Calculated properties

| crystal | functional | remark | barrier for exchange with a surface atom [eV] |
|---|---|---|---|
| isolated Mo adatom on Ta(110) whose top layer contains Si at a fraction of 1/4 | RPBE | not checked against measurements; a lower route may have been missed; the adatom is metastable, as it's lower once it enters or rearranges the surface; it may sink or react before it hops; the added element's arrangement is assumed | 0.632 |
| Cr_1 on Rh(100) | RPBE | the same calculation in r2SCAN+rVV10 missed its lab check on barriers; may be too low, as the atom has already sunk at this saddle; functionals disagree on its spin | 0.763 |